First-principles data

Sc4FeAl3 (P4/mmm), (104) surface by r²SCAN -> surface formation energy 1.43 J/m^2
Bi2PdNiSr (103) surface (P21/m), spin-paired calculation by r²SCAN -> surface formation energy 0.69 J/m^2
Cu2SrBaO4 (102) surface (P4/mmm) by r²SCAN -> surface formation energy 0.91 J/m^2
sillenite TiBi12O20 (211) surface by r²SCAN -> surface formation energy 0.58 J/m^2
BiTlP2S6 (10-1) surface (P21) by r2SCAN+rVV10 -> surface formation energy 0.25 J/m^2
In4Nd3Li2 (013) surface (Amm2) by r²SCAN -> surface formation energy 0.98 J/m^2
wurtzite-derived MgGeN2 (100) surface by r2SCAN+rVV10 -> surface formation energy 2.02 J/m^2
Ca3InN (Pm-3m), (211) surface by r²SCAN -> surface formation energy 0.84 J/m^2
Zn2Ni3Ca (100) surface (Cmmm), spin-paired calculation by r²SCAN -> surface formation energy 1.44 J/m^2
Sc5O7 (20-3) surface (C2/m) by r²SCAN -> surface formation energy 1.27 J/m^2
BiCaLi (102) surface (Pnma) by r²SCAN -> surface formation energy 0.65 J/m^2
Al3Zr5N (11-22) surface (P63/mcm) by LDA -> surface formation energy 1.97 J/m^2